Task: estimate the r²SCAN result for triclinic Ag3TeS (P-1).
Answer: ΔH_f -0.05 eV/atom

Q: What does r²SCAN give for monoclinic La2Mg3Ni2Ga (Cm)?
A: The plasma frequency is 2.53 eV, the root-mean-square Fermi velocity is 3.49 ×10⁵ m/s, the ρ_0λ product is 28.7 ×10⁻¹⁶ Ω m², the ħω_p,min is 1.81 eV, the maximum plasma energy ħω_p is 3.37 eV and the ρλ along the most favorable axis is 17.6 ×10⁻¹⁶ Ω m².

Task: estimate the r2SCAN+rVV10 result for monoclinic C11H13BrN2O2 (P2_1).
Answer: nearest-neighbour bond length d(H–O) 1.00 angstrom, nearest-neighbour bond length d(H–N) 1.01 angstrom, nearest-neighbour bond length d(C–H) 1.08 angstrom, nearest-neighbour bond length d(C–O) 1.22 angstrom, nearest-neighbour bond length d(C–N) 1.37 angstrom and nearest-neighbour C–C distance 1.38 angstrom

Q: What does r2SCAN+U give for CuUF6 (P-1)?
A: The ΔH_f is -3.14 eV/atom.

Task: estimate the r²SCAN result for orthorhombic B2O3 (diboron trioxide) (P2_12_12_1).
Answer: electron effective mass along the c axis 0.69 m_e, conduction-band effective mass along a 0.87 m_e and electron m* (∥ b) 1.3 m_e

Q: What does HSE give for tetragonal Zn2MnPN4 (I-42m)?
A: The theoretical electronic band gap is 1.05 eV.

Task: estimate the r2SCAN+rVV10 result for C13H9FN2O4 (P21).
Answer: average Bader volume of C 8.5 Å3, average Bader volume of H 5.7 Å3, average Bader volume of O 17.6 Å3, average Bader volume of N 12.4 Å3 and average Bader volume of F 13.6 Å3

Task: estimate the r²SCAN result for tetragonal Pt2NiAl (P4/mmm).
Answer: ε″ (interband, 3 eV) 14 and ε″ (interband, 5 eV) 6.5

Task: estimate the r²SCAN result for RhPTe (P21/c).
Answer: number of 4d electrons per rhodium atom in filled states 8.2, VBM-referenced center of mass of the occupied Rh 4d partial DOS -3.45 eV, number of 3p electrons per phosphorus atom in filled states 3.4, VBM-referenced center of mass of the occupied P 3p partial DOS -4.19 eV, number of 5s electrons per tellurium atom in filled states 1.8 and VBM-referenced center of mass of the occupied Te 5s partial DOS -12.26 eV

Task: estimate the r²SCAN result for monoclinic HfZn2Ga5 (C2/m).
Answer: compression modulus 81 GPa

Q: What does r²SCAN give for cubic ZrPdPtAl (F-43m)?
A: The density of states at the Fermi energy including spin-orbit interaction is 0.57 per eV per atom.

Task: estimate the r2SCAN+U result for Co4TeO8 (P-1).
Answer: distance to the convex hull 136 meV/atom, ρ 5.42 g/cm3 and formation energy with SOC -1.144 eV/atom

Task: estimate the r2SCAN shifted to the HSE06 gap result for monoclinic Ag5Bi2F12 (C2/m).
Answer: refractive index n_b at 589 nm 0.64, refractive index at 589 nm for light polarized at 31° to a 1.16 and RI at 589 nm (37° from the c axis) 1.91

Q: What does r2SCAN+rVV10 give for triclinic C20H20MnN6O10 (P-1)?
A: The manganese electric field gradient (V_zz) is -5.93 ×10²¹ V/m², the asymmetry parameter η of the Mn EFG tensor is 0.28, the magnitude of C_Q(Mn) is 47.3 MHz and the position of the highest-frequency peak in the manganese NQR spectrum is 14.0 MHz.

Task: estimate the r2SCAN+rVV10 result for tetragonal AgIn5Se4S4 (P-42m).
Answer: density of states effective mass for electrons 0.16 m_e, effective density of states for electrons at T = 300 K 1.6e+18 cm^-3, splitting between the lowest and second-lowest conduction bands 1.44 eV, m_h* 1.2 m_e, m_dh* 4.7 m_e and effective density of states at the valence band edge at 300 K 2.5e+20 cm^-3

Q: What does r2SCAN+rVV10 shifted to the HSE06 gap give for monoclinic K2NaRuCl6 (C2/m)?
A: The theoretical optical absorption onset relative to E_g is 0.21 eV, the lowest photon energy with direct absorption coefficient α_dir ≥ 10 μm⁻¹ is 4.18 eV, the direct contribution to the absorption coefficient at 589 nm is 0.92 per μm and the η_max of an ideal 0.5 μm thick solar cell (direct transitions only) is 8.4 %.

Q: What does r²SCAN give for Mg3ZnO4 (Cm)?
A: The number of 3d electrons per zinc atom in filled states is 9.9, the VBM-referenced center of mass of the occupied Zn 3d partial DOS is -3.97 eV, the number of 2p electrons per oxygen atom in filled states is 5.5 and the VBM-referenced center of mass of the occupied O 2p partial DOS is -1.85 eV.

Task: estimate the r²SCAN result for NbNi15Al4 (P4/mmm).
Answer: V/N 11.2 Å³ per atom

Q: What does r²SCAN give for trigonal Ti4In2CN (P-3m1)?
A: The ΔH_f is -1.00 eV/atom.

Q: What does r²SCAN give for tetragonal La2Pd2Zn (P4/mbm)?
A: The average Bader volume of La is 22.6 Å3, the average Bader volume of Pd is 24.6 Å3 and the average Bader volume of Zn is 24.2 Å3.

Q: What does r2SCAN+rVV10 shifted to the HSE06 gap give for monoclinic GdTbCl6 (C2)?
A: The refractive index at 589 nm normal to the ab plane is 1.70, the a-axis refractive index at 589 nm is 1.73 and the refractive index n_b at 589 nm is 1.74.

Q: What does r²SCAN give for orthorhombic TiV2B (Cmcm)?
A: The V/N is 12.2 Å³ per atom.

Q: What does r²SCAN give for tetragonal ScTa2Al4 (I4/mmm)?
A: The ε″ (interband, 0.5 eV) is 27, the ε″ (interband, 0.75 eV) is 30, the ε″ (interband, 1 eV) is 37, the ε″ (interband, 1.25 eV) is 28, the ε″ (interband, 1.5 eV) is 24 and the ε″ (interband, 2 eV) is 19.

Q: What does r²SCAN give for monoclinic PrSbO4 (P2_1/c)?
A: The compression modulus is 155 GPa.